Pb4Ti3GeO12 (space group I4mm) / r²SCAN, at 0 K, by one route / spontaneous polarisation: 119.4 μC/cm2
Ta6Nb4O7 (space group P4/mmm) / GGA-PBEsol / density: 11.72 g/cc / energy above the convex hull of competing phases: 24 meV atom⁻¹ / density of states at the Fermi energy: 0.38 per eV per atom
CaO₂ (space group Pa3̄) / r²SCAN+rVV10 / E_f: -2.1 eV/atom; vs observed: CaO2 (tetragonal, I4/mmm): formation enthalpy -156.4 kcal/mol, or -2.261 eV/atom (298 K)
AgInSiSe₄(0 0 1) (space group I4̄) / r²SCAN+rVV10 / surface energy per unit area: 0.4 J/m2
Ho₅Al₄ (space group P6₃/mcm) / r²SCAN / mean imaginary relative permittivity ε″ due to interband transitions in the 800–2500 nm range: 45.9 / volume-normalized absorption cross-section of a small spherical particle in water, averaged over λ = 700–1350 nm: 4.7 μm² per μm³ / volume-normalized absorption cross-section of a small spherical particle in water, averaged over λ = 400–700 nm: 23.8 μm² per μm³
Al₅CN₄ (space group R3m) / r²SCAN / density: 3.13 g/cc / energy above the convex hull of competing phases: 171 meV atom⁻¹ / cohesive energy of the solid: 5.65 eV/atom / density of states at the Fermi energy: 0.09 per eV per atom
Mg₆Sn₂Sb(011̄1) (space group P3̄m1) / r²SCAN / work function φ: 2.8 eV
MgZn₃O₄ (space group Pm3̄m) / r²SCAN, of the electrons alone, at long wavelengths / optical anisotropy Δn: 0.000 / RI: 2.077